Computed values

Compound; Case; Functional; Remark; Result
first transition state in the aqueous cleavage of the Si-O bond of Si(OH)2-O in the ring Si(OH)2O(SiH2O)4 (a cluster model of SiO2) by HF2⁻; "3 further explicit waters, etchant at 1 mol/L, associative path; at this point: Si-F forms"; B3LYP-D4/C-PCM; -; "distance between the central Si and the leaving O 1.652 Å; magnitude of the unstable-mode frequency 126 1/cm; incipient Si–F bond length 2.104 Å; angle between the forming bond and the leaving-group bond 82 degrees"
Na–Ir pair (neutral atoms, isolated); lowest electronic state found, classical scattering by the repulsive part of the potential, by centre-of-mass energy; scalar-relativistic LDA; not checked against measurements; "diffusion cross-section Q⁽¹⁾ at E = 100 eV 3.53 Å²; diffusion cross-section Q⁽¹⁾ at E = 300 eV 2.18 Å²; diffusion cross-section Q⁽¹⁾ at E = 1000 eV 1.13 Å²; diffusion cross-section Q⁽¹⁾ at E = 3000 eV 0.566 Å²"
Si(100)-(2×1), with one H on each dimer atom, after replacing 6.8 H per nm² by Br; reaction H(surface) + 1/2 Br2(g) → Br(surface) + 1/2 H2(g), 1.18 nm² cell; HSE06//r²SCAN+rVV10; r2SCAN+rVV10 missed its lab check on metals; average ΔE of reaction over the coverage range from zero to the present coverage -1.17 eV
substrate-free 1L h-BN with one adsorbed Al atom; -; HSE06; such sites, shapes and spins missed their lab check; "shortest Al–B bond length, charge state -1 2.23 Å; Bader partial charge on the Al atom, cell charge -1 0.41 e"
SiOCH model surface of methylated a-SiO₂ (2.8 Si-CH₃/nm², 1.4 OH/nm²); "bis(ethylcyclopentadienyl)ruthenium adsorbed on a full inhibitor layer of (dimethylamino)dimethyl(octyl)silane (bound by SiMe2(nOct)(NMe2) + H* → SiC10H23* + C2H7N; 0.7 per nm²), 1.45 nm² cell"; transition-state theory on rev-vdW-DF2//r²SCAN+rVV10; "not checked against measurements; one patch of a glass that a learned potential made; the slab may have a lower form; with estimated vibrations"; 150 °C rate constant for desorption as the intact molecule, as log10(k/s⁻¹) 12.2
Ge(SiH₃)(OH)₂-H + HF (Ge-H cleavage in water, SiGe cluster model); 3 further explicit waters, etchant at 1 mol/L, direct path with no adduct; ωB97M-V/SMD//B3LYP-D4; "this method missed its lab check; a lower path may exist; ωB97M-V's barriers for Ge and SiGe are far above those from measured etch rates"; "electronic part (gas phase) of the Gibbs activation barrier at 25 °C 29.2 kJ/mol; implicit-solvent correction to the activation free energy at 25 °C 34.1 kJ/mol; ΔZPE‡ at 25 °C 0.7 kJ/mol; thermal enthalpy term in the activation free energy at 25 °C -1.1 kJ/mol; entropic contribution (−TΔS‡) to the Gibbs free energy of activation at 25 °C 52.6 kJ/mol"
fluorinated monoclinic HfO2(001), with 7.6 bridging F per nm²; etch step *HfF2 + *O + HF(g) + HF(g) → *HfF2-F + *O-H + HF(g) (HF splitting its H-F bond over HfF2 and O, with a second HF as the proton's relay), 1.06 nm² cell; rev-vdW-DF2//r²SCAN+rVV10; "not checked against measurements; no saddle was found; the barrier from the intact adsorbed state is unknown; the surface is metastable, as it has a lower form"; overall activation energy with desorption included, taken as the largest climb from any state to a later one 0.56 eV
oxidative addition reaction Rh(CH₂CHCH₂)(CO) + Si₂H₆ → Rh(CH₂CHCH₂)(SiH₃)₂(CO) in the gas phase; -; transition-state theory with Eckart tunneling on ωB97M-V//ωB97X-D3(BJ); "this method missed its lab check on rates; in ωB97M-V at 300 °C it's limited by collisions, so only an upper bound; overstated, as the saddle lies below the reactants; may be far slower at low pressure"; "log10 of the reaction efficiency k/k_coll at 100 °C in the high-pressure limit 0.0; log10 of the reaction efficiency k/k_coll at 200 °C in the high-pressure limit 0.0; log10 of the reaction efficiency k/k_coll at 300 °C in the high-pressure limit 0.0; log10 of the reaction efficiency k/k_coll at 400 °C in the high-pressure limit 0.0"
CH₃C(CH₂)CH₂ on the (0001) surface of ruthenium; -; rev-vdW-DF2; -; "minimum bond length from adsorbed-species carbon to surface ruthenium 2.13 Å; carbon–hydrogen bond length in the adsorbate 1.14 Å; longest C-C bond length in the adsorbate 1.50 Å"
clean (111) surface of Ir; "reaction Me* → CH2* + H* (ligand's decomposition on a metal; following CH4 → Me* + H), 1.02 nm² cell"; RPBE//r²SCAN+rVV10; not checked against measurements; reaction energy ΔE 0.19 eV
Ni(iPr-amd)2 adsorbed on Ni/Si-terminated NiSi(111) precovered with 2.6 Si per nm²; 1.54 nm² cell, iPr-amd: N,N'-diisopropylacetamidinate; r²SCAN+rVV10//rev-vdW-DF2; "the same calculation in rev-vdW-DF2 missed its lab check on clean surfaces; the surface itself rearranges; the layer rearranges into a higher form than its reference, and a lower one may exist"; adsorption energy E_ads (negative = bound) -3.57 eV
adsorbed Cl atom on the Si-terminated tetragonal MoSi₂(112) surface precovered with 4.8 Si atoms/nm²; 1.24 nm² cell; r²SCAN+rVV10//rev-vdW-DF2; "the same calculation in rev-vdW-DF2 missed its lab check on clean surfaces; an adsorbed state may be short-lived"; "adsorption energy E_ads (negative = bound) -3.81 eV; change in adsorbate binding energy from the clean surface (positive = weakened, negative = strengthened) 0.07 eV"
process e⁻ + NH₂Br → NHBr⁻ + H (DEA, gas phase, product anion as loosely associated fragments); -; r²SCAN-D4//ωB97X-D3(BJ); not checked against measurements; thermochemical threshold at 0 K 2.21 eV
amorphous indium gallium zinc oxide (In:Ga:Zn = 1:3:2 in atomic ratio) with interstitial oxygen; at a site where it rests at charge 0 as a peroxide ion, with O bonded to Ga at 1.89 Å, In at 2.13 Å, and O bonded to Ga at 1.93 Å, In at 2.55 Å, Fermi level at the conduction band minimum, against ½O2; DD-PBE0; "a learned potential made the glass; not checked against measurements, and a related check on crystals missed; a single hole may be bound too weakly; one site in one model"; E^f (q = -1) -0.07 eV
gaseous NiCl2(PH3); name: dichloro(phosphine)nickel; ωB97M-V//ωB97X-D3(BJ); spin-contaminated; "weight of Cl-centered 3p orbitals in the vertical-ionization hole orbital 45 %; weight of P-centered 3p orbitals in the vertical-ionization hole orbital 24 %; weight of Ni-centered 3d orbitals in the vertical-ionization hole orbital 19 %; weight of P-centered 3s orbitals in the vertical-ionization hole orbital 7 %; rms radius of the hole orbital for vertical ionization 2.1 Å"
amorphous In-Ga-Zn-O (In:Ga:Zn = 1:1:2); Ga atom (bonded to 4 O at 1.81 to 1.90 Å), defect-free, quenched sample 6; r²SCAN; "such values missed their lab check; a learned potential made the glass"; "⁷¹Ga QCC (C_Q) -13.0 MHz; electric-field-gradient (EFG) asymmetry η 0.54"
a-InGaZnO₄ (low density, 5.24 g/cc); O atom (bonded to 2 In and 2 Zn at 1.95 to 2.21 Å), defect-free, quenched sample 4; r²SCAN with semicore states; "such values missed their lab check; a learned potential made the glass"; ¹⁷O C_Q -2.10 MHz
interstitial H in amorphous Ga-Zn-O with an Ga/Zn atomic ratio of 5/1; 174-atom sample no. 6; r²SCAN; "a learned potential made the glass; the activation energy is too high, to judge by measurements"; percolation threshold energy for long-range hopping above the most stable site, charge state +1 1.87 eV
K–Tl pair (neutral atoms, isolated); lowest electronic state found, relative to the separate atoms; scalar-relativistic CCSD(T); not checked against measurements; V(r = 0.9 Å) 275.2 eV
the gas-phase oxidative addition Ir(hfac)(CO) + NH3 → IrH(hfac)(NH2)(CO); hfac: hexafluoroacetylacetonate; transition-state theory with Eckart tunneling on ωB97M-V//ωB97X-D3(BJ); "this method missed its lab check on rates; in ωB97M-V at 300 °C it's limited by collisions, so only an upper bound; overstated, as the saddle lies below the reactants; may be far slower at low pressure; the pair may be trapped as a complex"; "log10(k∞/cm³ molecule⁻¹ s⁻¹) at 100 °C -9.3; log10(k∞/cm³ molecule⁻¹ s⁻¹) at 200 °C -9.2; log10(k∞/cm³ molecule⁻¹ s⁻¹) at 300 °C -9.2; log10(k∞/cm³ molecule⁻¹ s⁻¹) at 400 °C -9.3"
*CH₃CH₂CH → *CH₃CH₂C + *H on RuAl(100) (Al-terminated); -; harmonic transition-state theory on r²SCAN+rVV10//rev-vdW-DF2; the same calculation in rev-vdW-DF2 missed its lab check on barriers; "log10(kf/s⁻¹) at 200 °C -0.5; log10(kf/s⁻¹) at 300 °C 1.8; log10(kf/s⁻¹) at 400 °C 3.5; common logarithm of the rate constant of the back reaction in s⁻¹ per site, at 300 °C and unit coverages 7.6"
perovskite-type LaScO₃; (001) film at +2% biaxial strain, space group P21/m; r²SCAN+rVV10; not checked against measurements; "effective number of nearest neighbors around Sc 6; maximum atomic displacement of Sc relative to its ideal position 0.00 Å; maximum atomic displacement of O relative to its ideal position 0.59 Å"
an isolated pair of neutral Al and Re atoms; lowest electronic state found, head-on collision, by centre-of-mass energy; scalar-relativistic ωB97M-V; "not checked against measurements; lacks spin-orbit coupling, which matters here"; "turning-point distance for a collision energy of 1 eV 1.912 Å; turning-point distance for a collision energy of 3 eV 1.778 Å; turning-point distance for a collision energy of 10 eV 1.558 Å; turning-point distance for a collision energy of 30 eV 1.310 Å; turning-point distance for a collision energy of 100 eV 1.030 Å"
wurtzite AlN co-doped with Sr (8.33% of cation sites) and Si (8.33% of cation sites); stress-free, one quasi-random Al40Sr4Si4N48 cell; HSE06; not checked against measurements; "a-axis lattice parameter 3.155 Å; lattice constant c 5.070 Å"
non-crystalline Ru₆₅Al₃₅; melt-quenched; r²SCAN on PBEsol geometries; a learned potential made the glass; D(EF) 0.78 states/(eV atom)
bare tungsten(110); "HfCl4 adsorbed on a full inhibitor layer of trimethylamine (bound by NMe3 → C3H8N* + ½ H2; 3.4 per nm²), less one molecule per cell,, 1.48 nm² cell"; r²SCAN+rVV10; not checked against measurements; E_ads of the molecule (negative = bound) -0.56 eV
Al_Hf–V_O pair at the 180° (010) DW in polar o-phase HfO₂ (Pca2_1); with the tetragonal pattern kept and the polar layers in register, charge +1, defect at (0, 0, 0) and (0.25, -0.25, 0.25) of the non-polar parent's cell, 3-fold O site, one defect per 53 Å² of wall, wall moving with oxygen staying in its cation tetrahedron; r²SCAN on r²SCAN+rVV10 geometries; not checked against measurements; DW migration barrier, defect-free, same wall area 0.282 eV
Si₀.₅Ge₀.₅(100)-(2×1):H (1 H per dimer atom); inhibitor layer of aniline (bound by aniline → C6H6N* + H*, opening a bond of the surface), 1.22 nm² cell; HSE06-D3(BJ)//r²SCAN+rVV10; "r2SCAN+rVV10 missed its lab check on layers' densities and losses; this layer may not form"; "reaction energy per newly adsorbed molecule as the surface density rises from 0 to 0.8 molecules/nm² -0.58 eV; reaction energy per newly adsorbed molecule as the surface density rises from 0.8 to 1.6 molecules/nm² -0.87 eV; reaction energy per newly adsorbed molecule as the surface density rises from 1.6 to 2.4 molecules/nm² -0.46 eV; reaction energy per newly adsorbed molecule as the surface density rises from 2.4 to 3.3 molecules/nm² -0.51 eV"
pristine Mo(110) compared with an amorphous Si₃N₄ surface carrying 4.3 NH₂ and 4.3 NH groups per nm²; initial uptake of MoF6 with no inhibitor, precursor at 10 Pa; transition-state theory on rev-vdW-DF2//r²SCAN+rVV10 (no better than guessing on published processes); "this method missed its lab check on sticking probabilities; first steps on ideal surfaces, not a film's selectivity; one patch of a glass that a learned potential made; the slab has a lower form; this approach missed its lab check on selectivity; uptake on Mo(110) may be too high"; "log10 of the uptake selectivity for Mo(110) over Si₃N₄ (ratio of rates) at 250 °C 2.2; log10 of the uptake selectivity for Mo(110) over Si₃N₄ (ratio of rates) at 400 °C 2.9; log10 of the uptake selectivity for Mo(110) over Si₃N₄ (ratio of rates) at 550 °C 3.3"
bare TiN(100); Cl atom (bonded to Si, and to Ti of the surface) of intact adsorbed SiMe3Cl, coverage 0.86 per nm²; r²SCAN on r²SCAN+rVV10 geometries; at best metastable, as a reacted form is lower; ground-state Bader charge of Cl -0.79 e
Ga dangling bond back-bonded to three N atoms near the interface of Si₃N₄ on the polar faces of GaN; 0.6 Å into the GaN from interface 1, the Ga face, (0001), of GaN against Si3N4, total charge 0, reaction: Ga-H → bare Ga + H on a nearby anion; RPBE; "one path at one site in one model; a route with other bond changes is lower; not checked against measurements"; "Ea,fwd 2.31 eV; reverse energy barrier 1.27 eV"
gas-phase reaction AlH2(NH2) → AlH(NH2) + H; -; PBE0-D3(BJ); -; "d(Al-H) to the leaving ligand in the reactant 1.582 Å; total Mayer-Wiberg bond order to the leaving ligand 0.92; relaxed bond force constant k_relaxed for the bond that dissociates 214 N/m; Bader charge of the leaving ligand in the reactant -0.74 e; vertical electronic dissociation energy (unrelaxed fragments) 354 kJ/mol"